First-principles data

With PBEsol, we obtain for TaTiGe (Fmmm, orthorhombic) an electrical resistivity at 300 K of 32.9 μΩ·cm. Calculations on HfVCN (P-6m2, hexagonal) (lattice fixed to that of HfNbCN) with PBEsol (remark: doubtful) yield an electrical resistivity at 300 K of 55.9 μΩ·cm. Calculations on MoNi3 (P63/mmc) with r2SCAN yield an electrical resistivity at 300 K of 32.5 μΩ·cm. With r2SCAN, we obtain for LaGa2Si2 (P-3m1) an electrical resistivity at 300 K of 38.3 μΩ·cm. Calculations on L21 ScAg2In with r2SCAN yield an electrical resistivity at 300 K of 19.8 μΩ·cm. Calculations on LaPdZnGe2 (I-4m2, tetragonal) with r2SCAN yield an electrical resistivity at 300 K of 28.2 μΩ·cm. With r2SCAN, we obtain for L21 TiCu2In an electrical resistivity at 300 K of 18.6 μΩ·cm. With r2SCAN, we obtain for Ta3RuN4 (P-3m1, trigonal) (lattice fixed to that of Mo3RuN4) an electrical resistivity at 300 K of 63.7 μΩ·cm. Calculations on V6Sn2O (P-3m1, trigonal) with PBEsol yield an electrical resistivity at 300 K of 57.4 μΩ·cm. Calculations on W7Ag (C2/m, monoclinic) with PBEsol yield an electrical resistivity at 300 K of 18.6 μΩ·cm. Calculations on Ti3W5 (I-4m2) with r2SCAN yield an electrical resistivity at 300 K of 24.0 μΩ·cm. With r2SCAN, we obtain for VB3 (R-3m, rhombohedral) (lattice fixed to that of WB3) an electrical resistivity at 300 K of 47.1 μΩ·cm. With PBEsol, we obtain for Sc3PtGa5 (P-62m, hexagonal) an electrical resistivity at 300 K of 26.4 μΩ·cm. With r2SCAN, we obtain for NbVMo2 (F-43m, cubic) an electrical resistivity at 300 K of 6.5 μΩ·cm. With r2SCAN, we obtain for W3Ti (Pmm2, orthorhombic) an electrical resistivity at 300 K of 62.9 μΩ·cm. Calculations on ZrV2B6 (P6/mmm) (on the lattice of NbV2B6) with r2SCAN yield an electrical resistivity at 300 K of 8.7 μΩ·cm. Calculations on TaWB (Cmcm, orthorhombic) with PBEsol yield an electrical resistivity at 300 K of 12.8 μΩ·cm. Calculations on Sc3PtZn2 (P-3m1) with PBEsol yield an electrical resistivity at 300 K of 46.0 μΩ·cm. Calculations on AgPtCu4 (F-43m, cubic) with PBEsol yield an electrical resistivity at 300 K of 8.8 μΩ·cm. With r2SCAN, we obtain for ScNb2Zn6 (P6/mmm) (remark: doubtful) an electrical resistivity at 300 K of 65.7 μΩ·cm. With PBEsol, we obtain for CuIn (P6/mmm, hexagonal) an electrical resistivity at 300 K of 8.7 μΩ·cm. Calculations on hafnium indium carbide MAX phase (P6_3/mmc, hexagonal) (at a pressure of 8 GPa) with r2SCAN yield an electrical resistivity at 300 K of 11.4 μΩ·cm. Experimentally, Hf2InC (211 MAX phase, P63/mmc) at ambient pressure has a resistivity of 55 μΩ cm (300 K). With r2SCAN, we obtain for LaNiAl (P-62m, hexagonal) an electrical resistivity at 300 K of 101.8 μΩ·cm. With PBEsol, we obtain for Ca2Ag3Sn (R-3m) an electrical resistivity at 300 K of 19.2 μΩ·cm. Calculations on ZrIn2Zn (I4/mmm, tetragonal) with PBEsol yield an electrical resistivity at 300 K of 28.9 μΩ·cm. Calculations on Zr2RuAl3 (R-3m, rhombohedral) with PBEsol yield an electrical resistivity at 300 K of 58.6 μΩ·cm. With r2SCAN, we obtain for ZrTa2Nb3 (P4/mmm, tetragonal) (remark: doubtful) an electrical resistivity at 300 K of 50.0 μΩ·cm. Calculations on TaZrC (P31m, trigonal) with PBEsol yield an electrical resistivity at 300 K of 100.3 μΩ·cm. Calculations on TaVSi2As2 (P4mm, tetragonal) with PBEsol (remark: doubtful) yield an electrical resistivity at 300 K of 48.5 μΩ·cm. Calculations on TiRuIrPt (Pmmm, orthorhombic) with PBEsol yield an electrical resistivity at 300 K of 15.5 μΩ·cm. With PBEsol, we obtain for Au2Zn (Cmc2_1, orthorhombic) an electrical resistivity at 300 K of 9.1 μΩ·cm. Calculations on Ti3Nb3Au2 (R32, rhombohedral) with PBEsol yield an electrical resistivity at 300 K of 62.8 μΩ·cm.